DFT results

## Fe4Co in C2/m
r2SCAN + SOC results
orbital moments (spins along [302], Co): 0.076 μB

## ScMnGa4 in Pmma
r2SCAN results
energy above hull: 31 meV/atom
states at Fermi level: 0.38 per eV per atom
unenhanced Sommerfeld coefficient: 5.34 mJ/(mol K²)

## Rb<sub>2</sub>MgPa<sub>2</sub>Te<sub>6</sub> in C2/m
r2SCAN+rVV10 results
mean Bader charge (Rb): 0.80 e
mean Bader charge (Mg): 1.65 e
mean Bader charge (Pa): 1.93 e
mean Bader charge (Te): -1.19 e

## Ca<sub>2</sub>HfZrO<sub>6</sub> in P2<sub>1</sub>/c, V<sub>Ca</sub>
r2SCAN with HSE06 band edges results
remark: further charges may be stable
transition level above valence band (+3/+2): 0.60 eV

## perovskite barium zirconium trisulfide in Pnma
r2SCAN + SOC results
remark: The undoped crystal's own electrons and holes change the coefficient by 10 μV/K or more up to 10¹⁸ per cm³ at 900 K, and the second set's often at heavier doping and lower temperature too. Those values hang on the gap, and on giving electrons and holes the same relaxation time. r2SCAN usually makes a gap too narrow. HSE06 gives these bands a gap of 1.75 eV
undoped Seebeck coefficient with scattering by density of states (600 K): -1038 μV/K

## Pt<sub>9</sub>AuGa<sub>2</sub> in P4/mmm, Mössbauer signal from 197Au nuclei
r2SCAN results
quadrupole splitting (Au): 0.22 mm/s
field gradient Vzz (Au): 2.03 ×10²¹ V/m²
field gradient's asymmetry (Au): 0.00

## Y<sub>5</sub>Ru<sub>2</sub>O<sub>12</sub> in C2/m
r2SCAN results
calculated least direct gap: 1.28 eV

## MgPa<sub>4</sub>O<sub>10</sub> in I4/m
HSE06 results
sizes of the largest moments within atomic spheres (Pa): 0.62 μB